Calculated properties

* Si(001)-(2×1) with all other surface sites capped by H, reaction SnH4(g) → SnH3* + H* (dissociative adsorption; SnH3 goes to the Ge atom and H to the Si atom) at the two atoms of one dimer (bare Si and bare Ge), surface supercell of 2.36 nm²: transition-state theory on RPBE//r2SCAN+rVV10 (remark: r2SCAN+rVV10 missed its lab check on barriers) log10(rate/s⁻¹) per free site from the gas at 1 Torr, 600 °C 2.2, log10(rate/s⁻¹) per free site from the gas at 1 Torr, 800 °C 2.3, log10(rate/s⁻¹) per free site from the gas at 1 Torr, 1000 °C 2.3
* amorphous SiO2 with 4.1 OH per nm², reaction O-Si(nPr)(OMe)2* + H2O → O-Si(nPr)(OH)(OMe)* + MeOH (co-reactant's ligand exchange; following O-H* + Si(nPr)(OMe)3 → O-Si(nPr)(OMe)2* + MeOH; the grafted Si is bonded to one O of the surface), 1.45 nm² cell: transition-state theory on r2SCAN+rVV10 (remark: this method missed its lab check on barriers; one patch of a glass that a learned potential made) log10(rate/s⁻¹) per free site from the gas at 1 Torr, 100 °C -6.5, log10(rate/s⁻¹) per free site from the gas at 1 Torr, 200 °C -4.9, log10(rate/s⁻¹) per free site from the gas at 1 Torr, 300 °C -3.8, log10(rate/s⁻¹) per free site from the gas at 1 Torr, 400 °C -3.1, base-10 logarithm of the rate constant (s⁻¹) at 100 °C, with the adsorbed state as the initial state -0.4, base-10 logarithm of the rate constant (s⁻¹) at 200 °C, with the adsorbed state as the initial state 2.2
* bilayer-stepped 4H-SiC(0001), otherwise H-saturated, reaction C2H2(g) → C2H2* (addition to dangling bonds; one C atom bonds to the bare site) at a bare C atom at a step's edge, H bonded to a neighbouring C, A = 2.62 nm² per cell: transition-state theory on rev-vdW-DF2//r2SCAN+rVV10 (remark: r2SCAN+rVV10 missed its lab check on barriers) log10(rate/s⁻¹) per free site from the gas at 1 Torr, 1100 °C 3.0, log10(rate/s⁻¹) per free site from the gas at 1 Torr, 1350 °C 3.1, log10(rate/s⁻¹) per free site from the gas at 1 Torr, 1600 °C 3.2
* hydroxylated monoclinic ZrO2(-111), with 2.3 terminal OH, 2.3 bridging OH and 2.3 H2O per nm², reaction O-H* + GaMe3 → O-GaMe2* + CH4 (first ligand exchange), surface supercell of 1.33 nm²: transition-state theory on ωB97M-V//r2SCAN+rVV10 (remark: r2SCAN+rVV10 missed its lab check on barriers) log10(rate/s⁻¹) per free site from the gas at 1 Torr, 200 °C 2.0, log10(rate/s⁻¹) per free site from the gas at 1 Torr, 300 °C 1.6, log10(rate/s⁻¹) per free site from the gas at 1 Torr, 400 °C 1.3
* Si(110) with H termination away from the reaction site, reaction SiHCl3(g) → SiHCl2* + Cl* (dissociative adsorption) at two bonded surface atoms (bare Si and bare Si), surface supercell of 1.25 nm²: transition-state theory on HSE06-D3(BJ)//r2SCAN+rVV10 with a CCSD(T) cluster correction (remark: r2SCAN+rVV10 missed its lab check on barriers) log10(rate/s⁻¹) per free site from the gas at 1 Torr, 400 °C 1.4, log10(rate/s⁻¹) per free site from the gas at 1 Torr, 600 °C 1.4, log10(rate/s⁻¹) per free site from the gas at 1 Torr, 800 °C 1.4, log10(rate/s⁻¹) per free site from the gas at 1 Torr, 1000 °C 1.4, base-10 logarithm of the rate constant (s⁻¹) at 400 °C, with the adsorbed state as the initial state 9.6, base-10 logarithm of the rate constant (s⁻¹) at 600 °C, with the adsorbed state as the initial state 10.1
* otherwise H-covered Ge(001)-2×1, reaction Si2H6(g) → Si2H5* + H* (dissociative adsorption) at the two atoms of one dimer (bare Ge and bare Ge), 2.56 nm² cell: transition-state theory on HSE06-D3(BJ)//r2SCAN+rVV10 with a ωB97M-V cluster correction (remark: r2SCAN+rVV10 missed its lab check on barriers) log10(rate/s⁻¹) per free site from the gas at 1 Torr, 300 °C 0.4, log10(rate/s⁻¹) per free site from the gas at 1 Torr, 400 °C 0.6, log10(rate/s⁻¹) per free site from the gas at 1 Torr, 500 °C 0.8, base-10 logarithm of the rate constant (s⁻¹) at 300 °C, with the adsorbed state as the initial state 6.0, base-10 logarithm of the rate constant (s⁻¹) at 400 °C, with the adsorbed state as the initial state 6.9, base-10 logarithm of the rate constant (s⁻¹) at 500 °C, with the adsorbed state as the initial state 7.5
* Si(001)-(2×1) with all other surface sites capped by H, reaction Si2H6(g) → SiH3* + SiH3* (dissociative adsorption; SiH3 goes to the P atom and SiH3 to the Si atom) at the two atoms of one dimer (bare Si and bare P), surface supercell of 2.36 nm²: transition-state theory on HSE06-D3(BJ)//r2SCAN+rVV10 (remark: r2SCAN+rVV10 missed its lab check on barriers) log10(rate/s⁻¹) per free site from the gas at 1 Torr, 400 °C 2.4, log10(rate/s⁻¹) per free site from the gas at 1 Torr, 600 °C 2.5, log10(rate/s⁻¹) per free site from the gas at 1 Torr, 800 °C 2.6, log10(rate/s⁻¹) per free site from the gas at 1 Torr, 1000 °C 2.7, base-10 logarithm of the rate constant (s⁻¹) at 400 °C, with the adsorbed state as the initial state 8.4, base-10 logarithm of the rate constant (s⁻¹) at 600 °C, with the adsorbed state as the initial state 9.4
* amorphous InGaZnO4 with a surface OH density of 6.9 nm⁻², reaction O-GaCl2* + H2O → O-GaCl(OH)* + HCl (co-reactant's ligand exchange; following O-H* + GaCl3 → O-GaCl2* + HCl; the grafted Ga is bonded to one O and one OH of the surface), simulation cell of area 1.16 nm²: transition-state theory on HSE06-D3(BJ)//r2SCAN+rVV10 (remark: r2SCAN+rVV10 missed its lab check on barriers; one patch of a glass that a learned potential made; the barrier may be largely the molecule's release from another site; the products lie above the transition state) log10(r/s⁻¹) per free site from the gas at 1 Torr and 100 °C -1.6, log10(r/s⁻¹) per free site from the gas at 1 Torr and 200 °C -0.8, log10(r/s⁻¹) per free site from the gas at 1 Torr and 300 °C -0.2, log10(r/s⁻¹) per free site from the gas at 1 Torr and 400 °C 0.2, log_10 k(100 °C) for barrier crossing by the adsorbed reactant (k in s⁻¹) -0.9, log_10 k(200 °C) for barrier crossing by the adsorbed reactant (k in s⁻¹) 2.2
* Si(001)-(2×1) with spectator H adatoms and a single Ga atom in the closest equivalent top-layer site without a direct bond to the reaction site, reaction SiHCl3(g) → SiHCl2* + Cl* (dissociative adsorption) at the two atoms of one dimer (bare Si and bare Si), no Ga–H bond, A = 2.36 nm²: transition-state theory on HSE06-D3(BJ)//r2SCAN+rVV10 (remark: r2SCAN+rVV10 missed its lab check on barriers) log10(rate/s⁻¹) per free site from the gas at 1 Torr, 400 °C 3.8, log10(rate/s⁻¹) per free site from the gas at 1 Torr, 600 °C 3.3, log10(rate/s⁻¹) per free site from the gas at 1 Torr, 800 °C 3.0, log10(rate/s⁻¹) per free site from the gas at 1 Torr, 1000 °C 2.8, base-10 logarithm of the rate constant (s⁻¹) at 400 °C, with the adsorbed state as the initial state 10.4, base-10 logarithm of the rate constant (s⁻¹) at 600 °C, with the adsorbed state as the initial state 10.7
* wurtzite-phase ZnO (10-10) surface without adsorbates, etch step CH2F2(g) → CH2F (on 1 O and 1 Zn) + F (on 1 Zn) (CH2F2 breaking its C-F bond), in-plane cell area of 1.34 nm²: transition-state theory on rev-vdW-DF2//r2SCAN+rVV10 (remark: not checked against measurements) log10(r/s⁻¹) for barrier crossing per vacant site from the gas at 1 Torr and 25 °C -12.9, log10(r/s⁻¹) for barrier crossing per vacant site from the gas at 1 Torr and 250 °C -6.5, log10(r/s⁻¹) for barrier crossing per vacant site from the gas at 1 Torr and 600 °C -2.9, log10 of the forward rate constant (s⁻¹) at 25 °C, starting from the adsorbed reactant -9.6, log10 of the forward rate constant (s⁻¹) at 250 °C, starting from the adsorbed reactant 0.1, log10 of the forward rate constant (s⁻¹) at 600 °C, starting from the adsorbed reactant 5.2
* (0001) surface of β-Si3N4 terminated by NH2 (6.0 nm⁻²) and NH (6.0 nm⁻²), etch step (*N)2TiF2 + H2O(g) → (*N)TiF2(OH) + *NH (H2O breaking the Ti-N back bond; once the site has reacted with 1 HF; Ti in place of the reacting Si atom; the site also has a dative bond to *NH2), in-plane cell area of 1.50 nm²: transition-state theory on HSE06-D3(BJ)//r2SCAN+rVV10 (remark: r2SCAN+rVV10 missed its lab check on barriers) log10(r/s⁻¹) for barrier crossing per vacant site from the gas at 1 Torr and 25 °C -0.6, log10(r/s⁻¹) for barrier crossing per vacant site from the gas at 1 Torr and 250 °C 0.3, log10(r/s⁻¹) for barrier crossing per vacant site from the gas at 1 Torr and 600 °C 0.9, log10 of the forward rate constant (s⁻¹) at 25 °C, starting from the adsorbed reactant 1.9, log10 of the forward rate constant (s⁻¹) at 250 °C, starting from the adsorbed reactant 5.8, log10 of the forward rate constant (s⁻¹) at 600 °C, starting from the adsorbed reactant 7.9
* slab of AlN(10-10) with one OH adsorbed at each top-layer Al site and one H at each top-layer N site, etch step *Al + *OH + HCl(g) → *Al-Cl + H2O(g) (HCl turning OH into H2O), in-plane cell area of 0.93 nm²: transition-state theory on RPBE//r2SCAN+rVV10 (remark: not checked against measurements; a higher saddle may lie on the way; the saddle covers only a later part of the step; the surface is metastable, as it has a lower form) log10(r/s⁻¹) for barrier crossing per vacant site from the gas at 1 Torr and 25 °C -10.0, log10(r/s⁻¹) for barrier crossing per vacant site from the gas at 1 Torr and 250 °C -4.9, log10(r/s⁻¹) for barrier crossing per vacant site from the gas at 1 Torr and 600 °C -2.2
* otherwise bare GaAs(110), reaction AsH3(g) + CH3* → AsH2* + CH4(g) (exchange with a surface group; the molecule's H atom bonds to the surface group's C atom, and the rest of the molecule stays on the surface) at a surface Ga atom, H bonded to a neighbouring As, A = 1.35 nm² per cell: transition-state theory on HSE06-D3(BJ)//r2SCAN+rVV10 (remark: not checked against measurements; the barrier may be largely the molecule's release from another site) log10(rate/s⁻¹) per free site from the gas at 1 Torr, 400 °C -5.2, log10(rate/s⁻¹) per free site from the gas at 1 Torr, 550 °C -3.9, log10(rate/s⁻¹) per free site from the gas at 1 Torr, 700 °C -2.9, base-10 logarithm of the rate constant (s⁻¹) at 400 °C, with the adsorbed state as the initial state -1.4, base-10 logarithm of the rate constant (s⁻¹) at 550 °C, with the adsorbed state as the initial state 1.0, base-10 logarithm of the rate constant (s⁻¹) at 700 °C, with the adsorbed state as the initial state 2.7
* clean Pt(111), etch step CH3F(g) → CH3 (on 1 Pt) + F (on 1 Pt) (CH3F breaking its C-F bond), cell area 1.07 nm²: transition-state theory on rev-vdW-DF2//r2SCAN+rVV10 (remark: not checked against measurements; its electronic state is in doubt) log10(rate/s⁻¹) per free site, from the gas at 1 Torr and 25 °C -22.6, log10(rate/s⁻¹) per free site, from the gas at 1 Torr and 250 °C -11.5, log10(rate/s⁻¹) per free site, from the gas at 1 Torr and 600 °C -5.2, base-10 logarithm of the forward rate constant in s⁻¹ at 25 °C, with the adsorbed state as the initial state -16.4, base-10 logarithm of the forward rate constant in s⁻¹ at 250 °C, with the adsorbed state as the initial state -4.2
* clean MgO(100) surface, etch step CHF3(g) → CHF2 (on 1 Mg and 1 O) + F (on 1 Mg) (CHF3 breaking its C-F bond), in-plane cell area of 1.41 nm²: transition-state theory on rev-vdW-DF2//r2SCAN+rVV10 (remark: not checked against measurements) log10(r/s⁻¹) for barrier crossing per vacant site from the gas at 1 Torr and 25 °C -33.3, log10(r/s⁻¹) for barrier crossing per vacant site from the gas at 1 Torr and 250 °C -18.1, log10(r/s⁻¹) for barrier crossing per vacant site from the gas at 1 Torr and 600 °C -9.9, log10 of the forward rate constant (s⁻¹) at 25 °C, starting from the adsorbed reactant -25.9, log10 of the forward rate constant (s⁻¹) at 250 °C, starting from the adsorbed reactant -9.4, log10 of the forward rate constant (s⁻¹) at 600 °C, starting from the adsorbed reactant -0.6
* a-HfO2 with 6.7 F/nm², ligand transfer F* + HCOOH → HCOO* + HF, which hands HCOO to a top Hf atom (originally bonded to 5 F and 1 O), cell area 1.19 nm²: transition-state theory on rev-vdW-DF2//r2SCAN+rVV10 (remark: r2SCAN+rVV10 missed its lab check on barriers; a lower path may exist; one patch of a glass that a learned potential made; the barrier may be largely the molecule's release from another site; the products lie above the transition state; the surface is metastable, as it has a lower form) log10(rate/s⁻¹) per free site, from the gas at 1 Torr and 250 °C 2.5, log10(rate/s⁻¹) per free site, from the gas at 1 Torr and 350 °C 2.2, base-10 logarithm of the forward rate constant in s⁻¹ at 150 °C, with the adsorbed state as the initial state 0.7, base-10 logarithm of the forward rate constant in s⁻¹ at 250 °C, with the adsorbed state as the initial state 3.0, base-10 logarithm of the forward rate constant in s⁻¹ at 350 °C, with the adsorbed state as the initial state 4.5